{"formula": "BaRh4As12", "sg": "Im-3, no. 204", "xc": "r2SCAN", "remark": "metallic, and in good metals electrons carry most of the heat", "B/G": 1.67, "longitudinal speed of sound [km/s]": 5.33, "transverse acoustic velocity [km/s]": 3.07, "average sound speed v_avg [km/s]": 3.41, "Debye characteristic temperature [K]": 382, "minimum lattice thermal conductivity [W m⁻¹ K⁻¹]": 0.90}